Simulation summary

crystal & space group & theory & result & measured \\
\hline
AlCa$_{2}$In$_{8}$ & No. 123 & r²SCAN & modulus of rigidity (G) 14.1 GPa; Young's modulus 38.1 GPa; Poisson ratio (ν) 0.35; theoretical density 6.02 g/cm^3; bulk modulus 43.5 GPa; universal anisotropy index A^U 0.28 & - \\
BeCl$_{2}$·4H$_{2}$O & No. 14 & r²SCAN+rVV10 shifted to the HSE06 gap & static index of refraction (electronic only) 1.54; high-frequency relative permittivity 2.36; index of refraction n for 589 nm light 1.55; long-wavelength birefringence 0.020; refractive-index anisotropy at 589 nm 0.021; Abbe's number 60 & BeCl2(H2O)4 (phase not stated): refractive index = 1.513 (at 589 nm, middle principal value) \\
BaBr$_{4}$Ca & No. 13 & r²SCAN+rVV10 & CBM effective mass 0.46 m0 & - \\
InVF6 & P-31c & r²SCAN+U & elastic constant C$_{11}$ 58.2 GPa; elastic constant C$_{12}$ 17.1 GPa; elastic constant C$_{13}$ 33.5 GPa; elastic constant C$_{33}$ 101 GPa; elastic constant C$_{44}$ 52.3 GPa; elastic constant C$_{15}$ -6.2 GPa & - \\
LiNbO3-type LiO$_{3}$Re & - & HSE06 & maximum absolute site-projected moment within Re spheres 0.78 μB & - \\
Ti4SiB & P4/mcc & r²SCAN & bulk modulus 158 GPa & - \\
AgGa$_{2}$Pt$_{9}$ & No. 123 & r²SCAN & mean imaginary dielectric constant ε₂ due to interband transitions at wavelengths of 800 to 2500 nm 46 & - \\
Bi$_{4}$InPd$_{15}$ & No. 123 & r²SCAN & Pd 4d PDOS at E$_{F}$ (states/eV/Pd atom) 0.45; In 5s PDOS at E$_{F}$ (states/eV/In atom) 0.064; In 5p PDOS at E$_{F}$ (states/eV/In atom) 0.19; Bi 6s PDOS at E$_{F}$ (states/eV/Bi atom) 0.053; Bi 6p PDOS at E$_{F}$ (states/eV/Bi atom) 0.86 & - \\
Ca$_{3}$Cu$_{2}$Ge$_{2}$P$_{4}$ & No. 164 & r²SCAN+rVV10 & Bader partial charge averaged over Ca sites 1.41 e; Bader partial charge averaged over Cu sites -0.11 e; Bader partial charge averaged over Ge sites 0.48 e; Bader partial charge averaged over P sites -1.25 e & - \\
Mn6O7F5 & P1 & r²SCAN+U & calculated bandgap energy 0.70 eV & - \\
BaCr$_{2}$F$_{9}$Na & No. 14 & HSE06 & calculated smallest direct gap 5.61 eV & - \\
C4H4N4O2Zn & P21/c & r²SCAN+rVV10 & m$_{e}$* (DOS) 9.1 m0; effective DOS N$_{c}$ (T = 300 K) 6.9e+20 per cm³; spacing of the two lowest CBs 0.00 eV; hole effective mass 3.3 m0; m$_{dh}$* 3.7 m0; effective density of states in the valence band at 300 K 1.8e+20 per cm³ & - \\
NaCoNbS3 & P21/m & r²SCAN & n(Co 3d) per atom summed over filled states 7.7; Co 3d-band center vs. E$_{F}$ (occupied states) -2.46 eV; n(Nb 4d) per atom summed over filled states 4.0; n(S 3p) per atom summed over filled states 4.7; S 3p-band center vs. E$_{F}$ (occupied states) -4.14 eV & - \\
Li2In2Te3S & C2 & r²SCAN+rVV10 & average QTAIM atomic volume of Li 4.0 Å3; average QTAIM atomic volume of In 23.1 Å3; average QTAIM atomic volume of Te 49.1 Å3; average QTAIM atomic volume of S 37.2 Å3 & - \\
F$_{6}$KNbRb & No. 163 & r²SCAN & E above hull 39 meV atom⁻¹; cohesive energy 4.71 eV per atom; theoretical density 3.13 g/cm^3 & - \\
IrO$_{6}$RuSr$_{2}$ & No. 148 & r²SCAN & n(Ru 4d) per atom summed over filled states 5.8; Ru 4d-band center vs. VBM (occupied states) -4.55 eV; n(Ir 5d) per atom summed over filled states 6.8; Ir 5d-band center vs. VBM (occupied states) -3.42 eV; n(O 2p) per atom summed over filled states 5.0; O 2p-band center vs. VBM (occupied states) -4.28 eV & - \\
AgBr$_{6}$LiPb$_{2}$ & No. 146 & r²SCAN+rVV10 & atomic volume 30.0 Å³/atom & - \\
Cu$_{3}$Ni & No. 139 & r²SCAN & intraband plasma frequency 4.91 eV; Fermi velocity v$_{F}$ (rms) 5.56 ×10⁵ m/s; ρ$_{0}$ × λ 12.7 ×10⁻¹⁶ Ω m²; ω$_{p}$,min 4.64 eV; largest intraband plasma frequency 5.04 eV; resistivity–mean free path product along the best axis 12.0 ×10⁻¹⁶ Ω m² & - \\
AuGe$_{2}$Rh & No. 166 & r²SCAN & reflectance (λ = 450 nm) 49 %; reflectance (λ = 550 nm) 47 %; reflectance (λ = 633 nm) 48 %; reflectance (λ = 650 nm) 47 % & - \\
FeOSe & No. 14 & HSE06 & calculated smallest direct gap 1.23 eV & - \\
I$_{6}$TiU & No. 12 & r²SCAN+U+rVV10 & effective density of states in the valence band at 300 K 1.2e+20 per cm³; spacing between the uppermost valence band and the next one of like spin 0.11 eV; splitting between the highest spin-up and highest spin-down valence states 0.83 eV & - \\
SnZn & No. 194 & r²SCAN & DOS at E$_{F}$ with SOC 0.38 per eV per atom & - \\
Ni$_{2}$Sn & No. 194 & r²SCAN & modulus of rigidity (G) 43.9 GPa; Young's modulus 121 GPa; Poisson ratio (ν) 0.38; theoretical density 9.61 g/cm^3; bulk modulus 165 GPa; universal anisotropy index A^U 1.7 & - \\
Cr23C6-type Al$_{2}$B$_{6}$Ni$_{21}$ & - & r²SCAN & Ni 3d PDOS at E$_{F}$ (states/eV/Ni atom) 0.62; Al 3p PDOS at E$_{F}$ (states/eV/Al atom) 0.17; B 2p PDOS at E$_{F}$ (states/eV/B atom) 0.13 & - \\
As$_{2}$Se$_{4}$Sn & No. 166 & r²SCAN+rVV10 & n(Sn 5s) per atom summed over filled states 1.8; Sn 5s-band center vs. VBM (occupied states) -5.87 eV; n(Sn 5p) per atom summed over filled states 1.8; n(As 4s) per atom summed over filled states 1.9; As 4s-band center vs. VBM (occupied states) -10.55 eV; n(As 4p) per atom summed over filled states 2.7 & - \\
FeLu$_{2}$MgO$_{6}$ & No. 2 & r²SCAN+U & NN Fe–O separation 1.81 Å; NN Mg–O separation 1.96 Å; NN Lu–O separation 2.18 Å & - \\
C$_{10}$H$_{16}$N$_{2}$O$_{9}$S$_{3}$ & No. 2 & HSE06 & calculated bandgap energy 5.27 eV & - \\
La2TaPt3Si4 & P-4m2 & r²SCAN & n(La 5d) per atom summed over filled states 2.2; La 5d-band center vs. E$_{F}$ (occupied states) -3.04 eV; n(La 4f) per atom summed over filled states 0.2; La 4f-band center vs. E$_{F}$ (occupied states) -2.18 eV; n(Ta 5d) per atom summed over filled states 4.0; Ta 5d-band center vs. E$_{F}$ (occupied states) -2.45 eV & - \\
Sc$_{4}$Se$_{3}$Sn & No. 139 & r²SCAN & ΔH$_{f}$ -1.53 eV per atom & - \\
BaSrPdSi3 & Fmmm & r²SCAN & volume-normalised absorption cross-section of a small spherical particle in water over 400–700 nm 15 μm²/μm³; volume-normalised absorption cross-section of a small spherical particle in water over 700–1350 nm 8.2 μm²/μm³ & - \\
AgAl$_{2}$BaMg & No. 44 & r²SCAN & NN Ag–Al separation 2.73 Å; shortest Al–Al bond length 2.75 Å; NN Mg–Ag separation 2.76 Å; NN Ba–Al separation 3.55 Å & - \\
BaGaPZn$_{2}$ & No. 107 & r²SCAN & Ba 5d PDOS at E$_{F}$ (states/eV/Ba atom) 0.19; Zn 3d PDOS at E$_{F}$ (states/eV/Zn atom) 0.006; Ga 4s PDOS at E$_{F}$ (states/eV/Ga atom) 0.020; Ga 4p PDOS at E$_{F}$ (states/eV/Ga atom) 0.28; P 3p PDOS at E$_{F}$ (states/eV/P atom) 0.10 & - \\